{"compound": "CuTi2Sb3", "space_group": "P-4m2, #115", "method": "r2SCAN meta-GGA", "density of states within about 0.2 eV of the Fermi level [states/eV per atom]": 0.698}
{"compound": "Sr2CuO2Cl2", "space_group": "I4/mmm", "method": "DFT-LDA", "density of states within about 0.2 eV of the Fermi level [states/eV per atom]": 0.126}
{"compound": "Ge2SnSe2Te2", "space_group": "C2/m", "method": "rev-vdW-DF2", "density of states within about 0.2 eV of the Fermi level [states/eV per atom]": 0.405}
{"compound": "trigonal BaSi2", "space_group": "P-3m1", "system": "-3% uniaxial strain along [1-100]", "method": "HSE06 hybrid DFT", "density of states within about 0.2 eV of the Fermi level [states/eV per atom]": 0.205, "mean Fermi velocity [10⁵ m/s]": 6.684}
{"compound": "WAu3", "space_group": "Pmmn, #59", "method": "DFT (PBEsol)", "density of states within about 0.2 eV of the Fermi level [states/eV per atom]": 1.081}
{"compound": "AlSn", "space_group": "P-6m2, #187", "method": "MS-PBEl", "density of states within about 0.2 eV of the Fermi level [states/eV per atom]": 0.525}
{"compound": "W2Ta3C5", "space_group": "R-3m, #166", "method": "TM", "density of states within about 0.2 eV of the Fermi level [states/eV per atom]": 0.391}
{"compound": "Au2AgSn4", "space_group": "R-3m", "system": "at 1.5 GPa", "method": "DFT-LDA", "density of states within about 0.2 eV of the Fermi level [states/eV per atom]": 0.401}
{"compound": "Au2CuIn", "space_group": "Fm-3m, #225", "method": "HISS", "density of states within about 0.2 eV of the Fermi level [states/eV per atom]": 0.209, "mean Fermi velocity [10⁵ m/s]": 16.72}
{"compound": "Cu2CoSiTe4", "space_group": "I-42m, #121", "method": "r2SCAN meta-GGA", "remark": "not the ground state", "density of states within about 0.2 eV of the Fermi level [states/eV per atom]": 0.212, "spin polarisation near the Fermi level [%]": -67.03, "largest spin moment on one atom [μB]": 2.268}
{"compound": "NiCd3", "space_group": "Pm-3m, #221", "method": "r2SCAN meta-GGA", "density of states within about 0.2 eV of the Fermi level [states/eV per atom]": 0.411, "mean Fermi velocity [10⁵ m/s]": 8.742, "shear modulus (Hill average) [GPa]": 28.88, "Young's modulus (Hill average) [GPa]": 78.53, "elastic constant C11 [GPa]": 113.3, "elastic constant C12 [GPa]": 82.99}
{"compound": "Zn3Hg2S4Te", "space_group": "Imm2, #44", "method": "DFT (PBEsol)", "density of states within about 0.2 eV of the Fermi level [states/eV per atom]": 0.037}
{"compound": "Ti3Cu2In3", "space_group": "P-62m, #189", "system": "-0.8% (0001) biaxial strain", "method": "DFT (PBEsol)", "density of states within about 0.2 eV of the Fermi level [states/eV per atom]": 0.902, "spin polarisation near the Fermi level [%]": -13.68, "largest spin moment on one atom [μB]": 0.094, "energy relative to the unstrained cell [meV/atom]": 1.155, "mean in-plane stress, positive in tension [GPa]": -1.330}
{"compound": "Sc2FeRu3C2P2", "space_group": "Cm", "system": "+1.6% biaxial strain in the (100) plane", "method": "DFT-LDA", "density of states within about 0.2 eV of the Fermi level [states/eV per atom]": 0.401}
{"compound": "Fe2YO", "space_group": "Imma", "system": "-1% uniaxial strain along [010]", "method": "DFT (PBEsol)", "density of states within about 0.2 eV of the Fermi level [states/eV per atom]": 0.535, "spin polarisation near the Fermi level [%]": -44.12, "largest spin moment on one atom [μB]": 0.965, "uniaxial stress, positive in tension [GPa]": -4.174}
{"compound": "LuN2", "space_group": "Fm-3m, #225", "system": "fixed NpN2 cell", "method": "rMS-RPBEl", "density of states within about 0.2 eV of the Fermi level [states/eV per atom]": 1.189, "mean Fermi velocity [10⁵ m/s]": 3.699}